DFT results

[MACE-MPA-0 (machine-learned potential)] Ga6As5Sb (space group Cm): arithmetic mean of the Voigt and Reuss shear moduli = 22.46 GPa, Young's modulus (Voigt–Reuss–Hill average) = 58.19 GPa, highest Γ-point phonon frequency of the simulation cell = 215.0 cm^-1, Poisson's ratio (Voigt–Reuss–Hill average) = 0.295, theoretical Vickers hardness (H_v, empirical model) = 3.392 GPa, longitudinal acoustic velocity (polycrystalline average) = 3.885 km s⁻¹
[PET-OMat-S (machine-learned potential)] HfV2Ta6C6 (space group Immm): arithmetic mean of the Voigt and Reuss shear moduli = 110.5 GPa, Young's modulus (Voigt–Reuss–Hill average) = 286.2 GPa, highest Γ-point phonon frequency of the simulation cell = 761.6 cm^-1, ΔE_mix vs. Immm HfTa2C2 and Immm VTa2C2 = 34.56 meV/atom, Poisson's ratio (Voigt–Reuss–Hill average) = 0.295, longitudinal acoustic velocity (polycrystalline average) = 5.510 km s⁻¹
[MACE-MPA-0 (machine-learned potential)] Ca12 O4 Si1 Sn3 (space group No. 229): arithmetic mean of the Voigt and Reuss shear moduli = 43.55 GPa, Young's modulus (Voigt–Reuss–Hill average) = 105.2 GPa, highest Γ-point phonon frequency of the simulation cell = 311.3 cm^-1, ΔE_mix vs. Pm-3m Ca3SnO and Pm-3m Ca3SiO = -0.212 meV/atom, Poisson's ratio (Voigt–Reuss–Hill average) = 0.208, longitudinal acoustic velocity (polycrystalline average) = 5.905 km s⁻¹
[PET-OMAD-S (machine-learned potential)] Al4PN3 (space group Pm-3m): arithmetic mean of the Voigt and Reuss shear moduli = 137.6 GPa, Young's modulus (Voigt–Reuss–Hill average) = 331.4 GPa, highest Γ-point phonon frequency of the simulation cell = 700.4 cm^-1, Poisson's ratio (Voigt–Reuss–Hill average) = 0.204, longitudinal acoustic velocity (polycrystalline average) = 10.14 km s⁻¹, speed of sound (shear waves, polycrystal) = 6.186 km s⁻¹
[PET-OMAD-S (machine-learned potential)] Al1 Hf1 Rh1 (space group No. 62): arithmetic mean of the Voigt and Reuss shear moduli = 45.58 GPa, Young's modulus (Voigt–Reuss–Hill average) = 124.2 GPa, Poisson's ratio (Voigt–Reuss–Hill average) = 0.362, longitudinal acoustic velocity (polycrystalline average) = 4.526 km s⁻¹, speed of sound (shear waves, polycrystal) = 2.103 km s⁻¹, Debye temperature from elastic wave velocities = 276.6 K
[PET-OMat-S (machine-learned potential)] Cd1 Hg2 S1 Te2 (space group No. 36): arithmetic mean of the Voigt and Reuss shear moduli = 13.27 GPa, Young's modulus (Voigt–Reuss–Hill average) = 35.63 GPa, Poisson's ratio (Voigt–Reuss–Hill average) = 0.343, longitudinal acoustic velocity (polycrystalline average) = 2.872 km s⁻¹, speed of sound (shear waves, polycrystal) = 1.406 km s⁻¹, Debye temperature from elastic wave velocities = 146.5 K
[HISS] Ca1 Cl1 Cs1 F1 H1 (space group No. 47): arithmetic mean of the Voigt and Reuss shear moduli = 18.99 GPa, Young's modulus (Voigt–Reuss–Hill average) = 47.41 GPa, Poisson's ratio (Voigt–Reuss–Hill average) = 0.248, longitudinal acoustic velocity (polycrystalline average) = 4.239 km s⁻¹, speed of sound (shear waves, polycrystal) = 2.453 km s⁻¹, Debye temperature from elastic wave velocities = 280.9 K
[PET-MAD-S 1.6 (machine-learned potential)] As1 Au1 N2 V4 (space group No. 187): arithmetic mean of the Voigt and Reuss shear moduli = 69.69 GPa, Young's modulus (Voigt–Reuss–Hill average) = 185.2 GPa, elastic stiffness coefficient c11 = 234.9 GPa, elastic stiffness coefficient c12 = 116.6 GPa, elastic stiffness coefficient c13 = 165.7 GPa, elastic stiffness coefficient c33 = 300.8 GPa
[PBEsol] N1 O3 Sr2 Ta1 (space group No. 63): arithmetic mean of the Voigt and Reuss shear moduli = 74.95 GPa, Young's modulus (Voigt–Reuss–Hill average) = 190.3 GPa, Poisson's ratio (Voigt–Reuss–Hill average) = 0.270
[PBEsol] Ca1 Mg1 P1 (space group No. 139): arithmetic mean of the Voigt and Reuss shear moduli = 46.55 GPa, Young's modulus (Voigt–Reuss–Hill average) = 110.6 GPa, elastic stiffness coefficient c11 = 112.0 GPa, elastic stiffness coefficient c12 = 46.00 GPa, elastic stiffness coefficient c13 = 20.28 GPa, elastic stiffness coefficient c33 = 134.0 GPa
[PBEsol] F4 Fe1 Mg1 (space group No. 15): arithmetic mean of the Voigt and Reuss shear moduli = 26.98 GPa, Young's modulus (Voigt–Reuss–Hill average) = 73.48 GPa, maximum site-projected spin moment = 3.495 μB, Poisson's ratio (Voigt–Reuss–Hill average) = 0.362, longitudinal acoustic velocity (polycrystalline average) = 5.670 km s⁻¹, speed of sound (shear waves, polycrystal) = 2.640 km s⁻¹
[MACE-MPA-0 (machine-learned potential)] Al3 Fe3 Mn2 (space group No. 71): arithmetic mean of the Voigt and Reuss shear moduli = 91.92 GPa, Young's modulus (Voigt–Reuss–Hill average) = 227.0 GPa, Poisson's ratio (Voigt–Reuss–Hill average) = 0.235, longitudinal acoustic velocity (polycrystalline average) = 6.444 km s⁻¹, speed of sound (shear waves, polycrystal) = 3.795 km s⁻¹, Debye temperature from elastic wave velocities = 552.2 K